DFT results

When RuCl2* → RuCl* + Cl* on Al/Ru-terminated RuAl(110) is calculated with rev-vdW-DF2 (remark: the barrier may be too low, as DFT didn't follow the whole path), the Ru-Cl distance in the transition state (breaking bond) is 3.33 Å, the magnitude of the transition state's imaginary frequency (rigid slab) is 30 cm-1, the net Bader charge on the adsorbate in the transition state is -1.23 e and the zero-point correction to the forward barrier is -0.01 eV.

When a vacuum-separated Hf0.5Zr0.5O2 (110) slab containing 6 cation planes and constructed from the tetragonal structure (space group P42/nmc) (indexing cell: 3.6 × 3.6 × 5.2 Å, cation order: alternating Hf/Zr planes, HF coverage: 1 per 26 Å² cell on each face) is calculated with HSE06 on r2SCAN+rVV10 geometries (remark: not checked against measurements; the bare film is only metastable; it may have no barrier to the lower form; only metastable), the energy change from the bare film (per HF taken up, negative if favorable) is -2.194 eV.

When a Li interstitial neighboring C at the As position (Li_i–C_As) in cubic gallium(III) arsenide (charge 0, C3v symmetry, local vibrational mode: the highest of 4, mainly a stretch of Ga-C) is calculated with r²SCAN, the share of the mode's kinetic energy (on the defect's C) is 0.93, the share of the mode's kinetic energy (on a Ga 2.09 Å from the defect's C) is 0.03, the share of the mode's kinetic energy (on the defect's Li) is 0.03 and the angle of the motion from a ⟨111⟩ direction (for the defect's C) is 0 degrees.

When Li and Zr co-doped wurtzite GaN (8.33% and 16.7% of cation sites, respectively) (unstressed, disorder represented by a single Ga36Zr8Li4N48 quasirandom cell) is calculated with r2SCAN+rVV10 (remark: not checked against measurements), the lattice constant a is 3.266 Å and the lattice constant c is 5.178 Å.

When Be solute in iridium dioxide (space group P42/mnm, no. 136) (rich limits from the elemental reference phases or the onset of spontaneous vacancy formation, neglecting secondary compound phases) is calculated with optB86b-vdW on r2SCAN geometries (remark: the same calculation in r2SCAN missed its lab check; this route is in doubt), the equilibrium activation energy of diffusion by Ir vacancies, from its most stable site (Ir-rich) is 6.66 eV and the equilibrium activation energy of diffusion by Ir vacancies, from its most stable site (O-rich) is 3.82 eV.

When the band of the Hf-O stretch of OH bonded to two Hf (mixed with the Hf-F stretch of F bonded to Hf and W; the higher in wavenumber of 2 such; one mode per cell) at the reacting site after the step O-H* + WF6 → O-WF5* + HF on hydroxylated monoclinic HfO2(-111), with 2.3 terminal OH and 2.3 bridging OH per nm² (1.3 nm² cell) is calculated with rev-vdW-DF2 (remark: other bonds also changed, which the equation doesn't show; the product may have lower forms), the mean length of the stretching bonds is 2.100 Å.

When HCHO adsorbed on the (111) surface of iridium precovered with 1.9 hfac per nm² (1.61 nm² cell, hfac: hexafluoroacetylacetonate) is calculated with optB88-vdW//rev-vdW-DF2 (remark: the same calculation in rev-vdW-DF2 missed its lab check on clean surfaces; an adsorbed state may be short-lived; the clean surface's cell may differ in width), the change in adsorption energy from the clean surface (positive if weaker) is 0.00 eV.

We ran r2SCAN+rVV10 on rescaled PBEsol geometries on the [001] step on the (110) surface of metallic rhodium (space group Fm-3m, no. 225) (vicinal model: unreconstructed (430), single-height steps, terrace width = 9.3 Å) (remark: this method missed its lab check; not converged with the slab's thickness or the k-mesh; run without spin, though a magnetic state lies lower) and found that its step formation energy per period is 293 meV and its step formation energy per length is 77.2 meV/Å.

We ran r²SCAN on substitutional Ge on the W site in amorphous W50Si20N30 (arithmetic mean over sites) (remark: not checked against measurements; a learned potential made the glass; only 1 site gave a value; sites were chosen for an easy hop of the host's atom) and found that its binding energy to a neighbouring W vacancy (positive if they attract) is 0.39 eV, its barrier to hop into a neighbouring W vacancy is 1.55 eV and its activation energy of the vacancy hop relative to W's own (barrier difference less binding) is -1.00 eV.

When an ordered monolayer of the phosphonic acid C11H26NO3P (R-PO(OH)2 → RPO3H* + H*, R = 11-aminoundecyl, H* on a surface anion) on pristine anatase TiO2(101) (packing density 2.58 molecules/nm², 1 per supercell) is calculated with optB88-vdW on rev-vdW-DF2 geometries (remark: not checked against measurements), the reaction energy per molecule (from the uncoated surface and the gas, negative if favourable) is -3.69 eV.

When an O atom (bonded to 3 In and 1 Zn at 1.94 to 2.55 Å) in amorphous In-Zn oxide (In:Zn = 1:1) (defect-free, quenched sample 5) is calculated with HSE06 on r2SCAN geometries (remark: such values missed their lab check; a learned potential made the glass), the quadrupole coupling C_Q of ¹⁷O is -1.47 MHz.

When an O atom (neighbours Ga at 1.84 Å (which has 4 O), Ga at 1.85 Å (4 O), Ga at 2.10 Å (4 O); 2.41 Å from the defect) at interstitial H (charge -1; as H on metal; nearest metals Ga at 1.6 Å, Zn at 1.8 Å, Ga at 2.9 Å, Ga at 3.2 Å and Zn at 3.2 Å) in a-GaZnO (Ga:Zn = 2:1) is calculated with r2SCAN ΔSCF (remark: not checked against measurements; a learned potential made the glass; usually not the lowest form at this charge; without the cell's charged background, about 0.2 eV higher per unit of positive charge), the core-level O 1s binding-energy shift (relative to its element's mean in the defect-free film) is -0.26 eV.